Calculated properties

HoOF (Pnma), interstitial Na; the study of a defect (r²SCAN, against HSE06's band edges, with one trapped carrier's self-interaction removed); defect formation energy at mid-gap under the most favorable growth conditions 2.83 eV; Na_i formation energy (EF at midgap, elemental Na reference) 2.83 eV
Zn3AlAsS3 (Pmn2_1, orthorhombic), S-site P; the study of a defect (r²SCAN, against HSE06's band edges); defect formation energy at mid-gap under the most favorable growth conditions 0.24 eV